Computed values

Cd2SnSiAs4 (I-42m) by BEEF-vdW → average volume per atom 27.6 Å^3/atom